First-principles data

tetragonal mercury zinc beryllium telluride (Hg2ZnBeTe4) [#121], face: (0 0 1)
functional: r2SCAN+rVV10
area fraction of {001} facets in the Wulff shape: 5 %

tetragonal neodymium oxide chloride [#129], face: (0 0 1)
functional: r2SCAN+rVV10
area fraction of {001} facets in the Wulff shape: 47 %

tetragonal barium ruthenium phosphide (BaRu2P2) [#139], face: (0 0 1)
functional: r2SCAN meta-GGA
area fraction of {001} facets in the Wulff shape: 32 %

Ir2AgAs2Cl [I4/mmm], face: (0 0 1)
functional: r2SCAN meta-GGA
area fraction of {001} facets in the Wulff shape: 77 %

tetragonal magnesium rhodium mercury hydride (Mg3Rh4Hg2H) [#139], face: (0 0 1)
functional: r2SCAN meta-GGA
area fraction of {001} facets in the Wulff shape: 61 %

tetragonal Nd2MgCu2 intermetallic [#127]
functional: r2SCAN meta-GGA
area fraction of {001} facets in the Wulff shape: 5 %

trigonal magnesium zinc nitride (MgZn2N2) [#164], face: (0 0 1)
functional: DFT (PBEsol)
area fraction of {001} facets in the Wulff shape: 32 %

BaIn2Al2 [I4/mmm], face: (0 0 1)
functional: r2SCAN+rVV10
area fraction of {001} facets in the Wulff shape: 0.0 %

CoO2 [P42/mnm], face: (0 0 1)
functional: r2SCAN meta-GGA
area fraction of {001} facets in the Wulff shape: 0.0 %